Compound; Symmetry; Case; experiment; Functional; Remark; Result
BaPd2Sn2; P4/nmm; (100) surface, 9.5 Å film; -; HISS+SOC; -; work function 3.8 eV
Ni3O6Pt; #146; neutral vacant O site (site 2 of 2), 40-atom simulation cell; -; DFT-r2SCAN; -; "net spin moment of the cell 0.000 μB; largest spin moment on one atom 1.621 μB"
Pt3Ti; #139; (100)-oriented surface, thickness t = 9.7 Å; -; DFT-r2SCAN; -; surface energy 2.5 J/m²
AgBaCuSb2; #129; (100)-oriented surface, thickness t = 4.7 Å; -; r2SCAN+D3(BJ); -; work function 3.6 eV
Mg14GaSn; P-6m2; neutral Sn-on-Mg antisite (next to 1 Ga, 10 Mg and 1 Sn), 32-atom cell, from the pure elements; -; DFT-HSE06; doubtful: it includes the strain energy of another functional's geometry; defect formation energy -0.2 eV
Al7As4P3; #160; neutral vacant Al site (site 1 of 7), relative to the pure elements, supercell of 56 atoms; -; DFT-HSE06; doubtful: it includes the strain energy of another functional's geometry; defect formation energy 4.8 eV
Pd5AgZn4; P4/mmm; -; -; DFT-r2SCAN; -; volume 14 Å³ per atom
Np; P4/nmm; -; a = 4.9, c = 3.39 Å (β (Ad), form stable at 278-540 C), density 19.36 g/cm³ (β, tetragonal, phase stable 553-850 K); DFT-r2SCAN; -; "lattice constant a 4.570 Å; lattice constant c 3.475 Å; density 21.69 g/cm³; mean distance to the nearest neighbour 2.523 Å; shortest distance between two atoms 2.523 Å"
GeHg2Te4; #82; Al substituting for Hg (site 2 of 2), site fraction 1/10; -; DFT-r2SCAN; doubtful; substitution energy -0.6 eV
BrCaO; -; Se substituting for Br in a sheet, site fraction 1/8; -; AM05; -; "net spin moment of the cell 1 μB; largest spin moment on one atom 0.752 μB"
Sc2MnNi2; C2/m; -; -; BEEF-vdW; -; "density of states within about 0.4 eV of the Fermi level 0.930 states/eV per atom; largest spin moment on one atom 3.322 μB"
Cu2InIrSc4; #12; -; -; DFT-HSE06; -; calculated band gap 0.0 eV
ε-In2S3; -; (11-20)-oriented surface, thickness t = 6.6 Å; -; optPBE-vdW; -; surface energy 0.5 J/m²
Sc3Pd2; R-3; Hf substituting for Sc (10-fold site), 1 in 18; -; DFT-HSE06; -; density of states within about 0.4 eV of the Fermi level 0.788 states/eV per atom
chalcopyrite CdGeP2; -; Ta substituting for Ge, site fraction 1/8; -; DFT-HSE06; -; substitution energy 0.4 eV
Br4Cd2Cl4KRb3; #38; -; -; PET-OMAD-S+D3(BJ) (machine-learned potential); -; volume 31 Å³ per atom